| crystal | symmetry | method | mean distance from Al to its 10 nearest neighbours [Å] | mean distance from In to its 10 nearest neighbours [Å] |
|---|---|---|---|---|
| Ni2Cu3Al4In | Cm | DFT (r2SCAN) | 2.682 | 2.711 |